MACE-MPA-0+D3(BJ) (machine-learned potential) predicts that BiSbSeTe₂ (Pm) has a G_Hill of 16.54 GPa and an isotropic Young's modulus in the Voigt–Reuss–Hill (VRH) scheme of 42.70 GPa.